{"compound": "thermal ALD of HfSi on Si-terminated HfSi(210) (axes b < c < a) from HfCpCl3, then Si2H6", "system": "doses: 10 Pa for 2 s then 100 Pa for 10 s, with 5 s purges", "method": "a mean-field microkinetic model on optB88-vdW//rev-vdW-DF2 (worse than guessing on published processes)", "remark": "this model missed its lab check; the model has no sink for the precursor's carbon, so any that stays limits growth; no growth of HfSi, with solid SiC favoured; that may be false, as this functional puts deposition too far uphill", "net per-cycle Hf growth at 400 °C [atoms/nm²]": 0.00, "net per-cycle Si growth at 400 °C [atoms/nm²]": 0.00}
{"compound": "non-crystalline Ga-Zn oxide of metal composition Ga:Zn = 5:1", "system": "O atom (bonded to 3 Ga; 2.95 Å from the defect) at an O vacancy holding one H (charge +1; as H on metal; the missing O was bonded to 2 Ga and 1 Zn; nearest metals Ga at 1.7 Å, Zn at 2.0 Å, Ga at 2.5 Å, Ga at 2.8 Å and Ga at 3.2 Å)", "method": "LAK on r2SCAN geometries", "remark": "such values missed their lab check; a learned potential made the glass", "C_Q(¹⁷O) [MHz]": 4.98}
{"compound": "Sb-site-doped InSb (F-43m) with 4.5×10²⁰ S atoms per cm³ (3.12% of that sublattice)", "system": "neutral dopants in a periodic supercell, lattice constants fixed at the undoped r2SCAN+rVV10 values, without SOC", "method": "HSE06 on r2SCAN geometries", "remark": "not checked against measurements", "change in VBM energy due to doping, with the host atom cores as reference [eV]": -0.071, "Bloch spectral weight of the VB edge [%]": 96, "S share of the VB edge [%]": 0.8, "ΔE_CBM (doped minus undoped, host cores aligned) [eV]": -0.243, "spectral weight retained by the conduction band edge [%]": 85, "S contribution to the conduction band minimum [%]": 2.3}
{"compound": "niobium phosphide (NbP)", "space_group": "I41md", "system": "free-standing (112) nanofilm (thickness 1.09 nm), 10-atomic-layer slab, asymmetric termination, ordered O adsorption on the Nb-terminated top side at a coverage of 3.4 × 10¹⁴ atoms/cm²", "method": "PBEsol on rescaled r2SCAN geometries", "remark": "not checked against measurements", "energy of adsorption per oxygen atom from 1/2 O2, negative when bound, neglecting zero-point vibrations [eV]": -4.15}
{"compound": "non-crystalline In–Ga–Zn oxide with [In]:[Ga]:[Zn] = 1:1:2", "system": "O atom (bonded to 2 Ga and 1 Zn; 3.19 Å from the defect) at an O vacancy holding one H (charge +1; as H on metal; the missing O was bonded to 2 Ga and 1 Zn; nearest metals Ga at 1.7 Å, Zn at 2.1 Å, Ga at 2.4 Å, Zn at 3.5 Å and Zn at 3.6 Å)", "method": "LAK on r2SCAN geometries", "remark": "such values missed their lab check; a learned potential made the glass", "C_Q(¹⁷O) [MHz]": 5.03}
{"compound": "SiBrCl3(ads) → SiBrCl2(ads) + Cl(ads) on clean Si-terminated ZrSi2(021), axes c < a < b", "method": "rev-vdW-DF2", "remark": "DFT didn't follow the whole path", "r(Si···Cl) of the scissile bond in the transition structure [angstrom]": 2.08, "rigid-slab imaginary frequency at the first-order saddle point, given as a positive number [cm^-1]": 83, "q_ads(TS), net Bader charge [e]": -0.19, "zero-point vibrational energy correction to the forward reaction barrier [eV]": -0.02}
{"compound": "C-substituted InAlP2 (P-4m2, 12.5% of the Al sublattice, dopant concentration 1.4×10²¹ cm⁻³)", "system": "ordered alloy, periodic neutral dopants, undoped r2SCAN lattice, site symmetry m, no SOC", "method": "r2SCAN", "remark": "not checked against measurements; another form is close in energy, and other methods may prefer it; the valence band edge is ill-defined", "shift due to doping of the lowest-energy majority-spin level arising from the splitting of the valence band maximum (VBM) [eV]": 0.020, "majority-spin spectral weight of the lowest VBM sublevel [%]": 45, "shift due to doping of the second-lowest majority-spin level arising from the splitting of the valence band maximum (VBM) [eV]": 0.132, "spectral weight of the second-lowest VBM-derived level (majority spin) [%]": 12, "doping-induced shift of the third-lowest level of the split top of the valence band, majority-spin [eV]": 0.546, "spectral weight of the third-lowest component of the split valence band edge, spin majority [%]": 24}
{"compound": "reaction Ir(EtCp)(chd)* → Ir(EtCp)* + chd* on Ir(211) precovered with 7.7 CO per nm²", "system": "1.82 nm² cell, chd: 1,3-cyclohexadiene", "method": "harmonic transition-state theory on optB88-vdW//rev-vdW-DF2", "remark": "the same calculation in rev-vdW-DF2 missed its lab check on clean surfaces' barriers; an adsorbate's ring lies on the surface, and has nearly left its metal; the barrier may be far too high, as the path may not begin at the reactant's lowest pose; the saddle has no imaginary mode on a rigid slab; may be too fast, as any rise to the separated fragments isn't counted", "log10 k_fwd (s⁻¹) at 200 °C": -1.3, "log10 k_fwd (s⁻¹) at 300 °C": 1.5, "log10 k_fwd (s⁻¹) at 400 °C": 3.4}
{"compound": "α-gallium oxide", "system": "carbon-for-oxygen substitution, charge state -1, 1 unpaired electron, free-carrier scattering neglected, defect concentration 1×10²⁰ cm⁻³, directionally averaged", "method": "r2SCAN + T-matrix and Boltzmann transport", "remark": "this method missed its lab check on dopants that give free carriers; the defect's scattering is probably a little low; leaves out scattering by the defect's spin or reorientation; the change in the bonds probably reaches beyond the atoms calculated", "phonon thermal conductivity at 200 K [W/m·K]": 25.6, "phonon thermal conductivity at 400 K [W/m·K]": 11.2, "phonon thermal conductivity at 600 K [W/m·K]": 7.35}
{"compound": "aqueous cleavage of the Si-H bond of Si-H at a corner of a ten-atom cage cut from silicon and capped with H, as on a (111) face (a cluster model of silicon) by OH⁻ with N(CH3)4⁺", "system": "microsolvated by 3 additional H2O, c(preassociated etchant) = 1 mol/L, associative path", "method": "ωB97M-V/SMD//B3LYP-D4", "remark": "this method missed its lab check", "ΔG(separated reactants → reactant complex) at 25 °C [kJ mol⁻¹]": 23.8, "Gibbs free energy of the first transition state (Si-O bond formation) relative to the separated reactants at 25 °C [kJ mol⁻¹]": 51.8, "free energy of intermediate 1 (adduct) at 25 °C with respect to the separated reactants [kJ mol⁻¹]": 17.0, "ΔG of TS2 vs. separated reactants (Si–H cleavage, 25 °C) [kJ mol⁻¹]": 70.1, "Gibbs free energy of the second intermediate (bond cleaved, new group on the central atom) relative to the separated reactants at 25 °C [kJ mol⁻¹]": 53.3, "ΔG of the product complex vs. separated reactants (25 °C) [kJ mol⁻¹]": -66.3}
{"compound": "one Ge atom filling a single Si vacancy 5.1 Å beneath the Si/Ti-terminated (0001) facet of Ti5Si3", "method": "RPBE on rescaled rev-vdW-DF2 geometries", "remark": "the same calculation in rev-vdW-DF2 missed its lab check on pure metals; run without spin, though it may be magnetic", "substitution energy of Ge for Si relative to bulk Ge and bulk Si [eV]": 0.24}
{"compound": "p(2×2)-O on Ru(0001) at a quarter monolayer in hcp hollows", "system": "band of the antisymmetric C-H stretch of CH3 bonded to C (the higher in wavenumber of 2 such; one mode per cell) at the reacting site after the step ZnEt2 → ZnEt* + Et*, 1.0 nm² per periodic cell", "method": "rev-vdW-DF2", "remark": "not checked against measurements; the product may have lower forms", "infrared band strength per cell for out-of-plane polarisation [km/mol]": 0.1}